Calculated properties

HISS run on orthorhombic SrRbCl3 (100) surface (space group Pnma, No. 62), film thickness 7.9 Å finished: ionization potential = 8.3 eV